Computed values

HISS gives BaSr2Cd (space group I4/mmm) (remark: without LO-TO splitting) a top zone-centre optical mode of 100 cm⁻¹. Stillinger-Weber (force field) gives Zn6TeS4Se (space group Cm) a K0 of 82 GPa. optB86b-vdW predicts that LaPd2Cd (space group R-3m) has an electronic DOS in a window of about ±0.2 eV centered on the Fermi energy of 0.533 states/eV per atom and a mean magnitude of the group velocity on the Fermi surface of 4.960 10⁵ m/s. r2SCAN gives CsCl-type MgLa a C44 of 36.77 GPa, a polycrystalline Poisson's ratio ν (Hill average) of 0.247, a polycrystalline longitudinal elastic wave velocity vl of 3.802 km s⁻¹, a polycrystalline shear wave velocity of 2.204 km s⁻¹ and a Debye temperature from elastic constants of 230.9 K. PET-OMat-S (machine-learned potential) gives MgZnO2 (space group P4/nmm) ((2+2) SL) a volume per atom of 9.9 Å³/atom. r²SCAN+rVV10 predicts that D022 VPd3 (space group I4/mmm) (shear strain of +4.5% between the [100] and [001] directions) has an electronic DOS in a window of about ±0.2 eV centered on the Fermi energy of 0.815 states/eV per atom, a mean magnitude of the group velocity on the Fermi surface of 3.311 10⁵ m/s, a spin polarization around the Fermi energy of 42.78 % and a maximum local spin moment of 1.429 Bohr magnetons. HSE06 predicts that Ba2Rh2Zn (space group Immm) has an electronic DOS in a window of about ±0.2 eV centered on the Fermi energy of 0.326 states/eV per atom. LDA predicts that AgScI4 (space group I-4) (at 3 GPa) has a calculated minimum vertical band gap of 2.472 eV. PET-MAD-S 1.6 (machine-learned potential) predicts that MgCd2S2Se (space group I-4m2) has a κl,avg (300 K) of 7.354 W/mK, a lattice thermal conductivity κ⊥ (normal to c) at room temperature of 8.194 W/mK and an orientation-averaged phonon thermal conductivity at room temperature for isotopically pure material of 7.549 W/mK. PBEsol predicts that Be2SSe (space group P-4m2) (at 8 GPa) (remark: without LO-TO splitting) has a top zone-centre optical mode of 683 cm⁻¹. rev-vdW-DF2 gives NaLa2TaO6 (space group P21/c) (-2.4% biaxial strain in the (010) plane) a volume per atom of 13.5 Å³/atom. As measured, unstrained TaCo2Al (L2_1, Fm-3m) has a saturation moment per atom of 0.375 μB. mBEEF gives L21 TaCo2Al ([110] axis strained by -2.25%, remaining dimensions unchanged) a magnetization M of 0.50 μB per atom. PBEsol gives LaCo2Sn2B (space group P4/mmm) (keeping the LaCo2Ga2B lattice) a softest optical mode frequency at q = 0 (negative if unstable) of 37.50 cm⁻¹. PBEsol gives rhombohedral double perovskite Ba2BiSbO6 a formation energy of -2.11 eV/atom. SCAN+rVV10 predicts that TiNbCuAl3 (space group R3m) (remark: doubtful: it includes the strain energy of another functional's geometry) has a Nb2CuAl3–Ti2CuAl3 mixing energy (R-3m endmembers as reference) of 12.74 meV/atom. rev-vdW-DF2 gives B3N2P (space group C222) a calculated minimum vertical band gap of 1.431 eV.